Simulation summary

La<sub>3</sub>Au<sub>2</sub>Ga<sub>4</sub> (#12) by DFT (r2SCAN) -> 450 nm reflectance 52 %, 550 nm reflectance 55 %, 633 nm reflectance 59 %, 650 nm reflectance 59 %
Ca6IrAg5 (Cmmm) by DFT (r2SCAN) -> 450 nm reflectance 55 %, 550 nm reflectance 61 %, 633 nm reflectance 63 %, 650 nm reflectance 64 %